Simulation summary

[SevenNet-l3i5 (machine-learned potential)] Pb₄SnSeTe₄ (R-3m), In substitutional on Sn, 1/4 substitution: energy of substitution = 0.00 eV
[BEEF-vdW] HfZr5N5 (C2/m), (100) surface, 14.5 Å film: density of states within about 0.2 eV of the Fermi energy = 0.474 states/eV per atom
[r2SCAN meta-GGA] Ba₂Pt₂InPbGe₄ (P4mm): atomic volume = 24.0 Å3/atom
[PET-OMat-S (machine-learned potential)] In₆AlP₇ (C2), Si substitutional on In (site 3 of 3), 1/12 substitution: energy of substitution = 0.47 eV
[r2SCAN+SOC] Ti₃InAl₂ (P4/mmm): density of states within about 0.2 eV of the Fermi energy = 0.754 states/eV per atom
[HISS] MgYAu₄Zn₂, film with its surfaces parallel to the (11-20) planes, about 9 Å thick, with silver in place of the outermost gold: E_vac − E_F = 3.98 eV
[HSE06 hybrid DFT] Mg₆PtAg₂ (P-3m1), (10-10) facet, film thickness 16.2 Å: calculated energy band gap = 0.00 eV
[GAM] K2PdNiH6 (P-3m1), (11-20) surface, 5.6 Å film: electron affinity = 1.79 eV